DFT results

| Compound | Symmetry | Case | Theory | Remark | Result |
|---|---|---|---|---|---|
| Cd₅SSeTe₃ | Cm, #8 | under biaxial strain of +4.5% in the (001) plane | HSE06 hybrid DFT | doubtful: two programs disagree under PBEsol | E_strained − E_unstrained 17.17 meV atom⁻¹ |
| Fe₈Co₃Pt₂Ni₃ | Amm2, #38 | under biaxial strain of -0.8% in the (100) plane | EAM (force field) | - | E_strained − E_unstrained 1.187 meV atom⁻¹; average in-plane stress (tensile positive) -2.057 GPa |